First-principles data

With MGGAC, we obtain for tetragonal Co2SrPAs (space group I4mm) a density of states within about 0.2 eV of the Fermi energy of 0.529 states/eV per atom, a spin polarisation of the electronic states near the Fermi level of 27.53 % and a maximum local spin moment of 0.624 μB.

With DFT-PBEsol, we obtain for orthorhombic TiTe (titanium(II) telluride) (space group Pnma) a density of states within about 0.2 eV of the Fermi energy of 0.683 states/eV per atom.

Calculations on TiTaW (space group P3m1) with DFT (LDA) yield a density of states within about 0.2 eV of the Fermi energy of 1.157 states/eV per atom and an avg. Fermi velocity vF of 3.253 10⁵ m/s.

With MGGAC, we obtain for La2AgIn3 (space group P3m1) a density of states within about 0.2 eV of the Fermi energy of 0.187 states/eV per atom.

With HSEsol, we obtain for a 2D sheet of monoclinic SnTaSSe3 (space group Pm) (layer count 4) a density of states within about 0.2 eV of the Fermi energy of 0.319 states/eV per atom.

Calculations on tetragonal Pd3Pt (space group I4/mmm) with DFT-PBEsol yield a density of states within about 0.2 eV of the Fermi energy of 2.027 states/eV per atom and an avg. Fermi velocity vF of 2.698 10⁵ m/s.

Calculations on trigonal NbZnF6 (space group P312) with DFT (r2SCAN) yield a density of states within about 0.2 eV of the Fermi energy of 1.549 states/eV per atom.

Calculations on a hexagonal Pd2Ca6Ge(10-10) slab (space group P-62m) (20.1 Å thick film) with optB88-vdW yield a density of states within about 0.2 eV of the Fermi energy of 0.780 states/eV per atom.

With r2SCAN+D3(BJ), we obtain for a tetragonal PdSc2Si2(100) slab (space group P4/mbm) (12.6 Å thick film) a density of states within about 0.2 eV of the Fermi energy of 0.587 states/eV per atom.

With DFT (r2SCAN), we obtain for a (110)-oriented film of Zn2AuZr (around 9 angstroms thick, outermost zinc swapped out for silver) a density of states within about 0.2 eV of the Fermi energy of 0.579 states/eV per atom.

With BEEF-vdW, we obtain for D019 SnTi3 a density of states within about 0.2 eV of the Fermi energy of 1.130 states/eV per atom.

Calculations on a tetragonal Au2YMg2(100) slab (space group I4/mmm) (4.0 Å thick film) with WC yield a density of states within about 0.2 eV of the Fermi energy of 0.704 states/eV per atom.

Calculations on a monoclinic Zn2Au2Pd5(010) slab (space group C2/m) (7.9 Å thick film) with SG4 (remark: doubtful) yield a density of states within about 0.2 eV of the Fermi energy of 0.465 states/eV per atom.

With SG4, we obtain for the (010) surface of RuBiAs (space group P21/c) (6.4 Å film) a density of states within about 0.2 eV of the Fermi energy of 0.630 states/eV per atom.

With optPBE-vdW, we obtain for the (010) surface of CoGa2 (space group Fddd) (4.3 Å film) a density of states within about 0.2 eV of the Fermi energy of 0.718 states/eV per atom.

With GAM, we obtain for a hexagonal InPdSr(10-10) slab (space group P-62m) (6.5 Å thick film) (remark: doubtful) a density of states within about 0.2 eV of the Fermi energy of 0.457 states/eV per atom.